Simulation summary

reduced-density amorphous InGaZnO4 (ρ = 5.24 g cm⁻³), Ga atom (bonded to 4 O; 3.88 Å from the defect) at an O vacancy (charge +2; the missing O was bonded to 2 Ga and 1 Zn; nearest metals Ga at 2.2 Å, Zn at 2.3 Å, Ga at 2.6 Å, Zn at 3.0 Å and Ga at 3.3 Å) by LAK on r2SCAN geometries (remark: such values missed their lab check; a learned potential made the glass; the structure isn't a minimum in HSE06; includes a lasting rearrangement of the glass) → quadrupole coupling C_Q of ⁷¹Ga 19.5 MHz